| formula | space group | method | remark | result |
|---|---|---|---|---|
| CaTeO4 | I4_1/a | r²SCAN | - | elastic stiffness c33 133.8 GPa; elastic stiffness c44 33.68 GPa; Hill-averaged Poisson ratio 0.294; longitudinal wave velocity of the polycrystalline aggregate 5.408 km/s; transverse sound velocity v_t of the polycrystalline aggregate 2.920 km/s; Debye temperature derived from elastic moduli 410.6 K |
| NiMo5 | Cmmm | GGA-PBEsol | - | Debye temperature derived from elastic moduli 360.6 K |
| CaLaAuSSe2 | Cmcm | GGA-PBEsol | - | calculated minimum vertical band gap 1.113 eV |
| Ta3Mo4 | R3m | LDA | doubtful: it includes the strain energy of another functional's geometry | E_f -0.13 eV atom⁻¹ |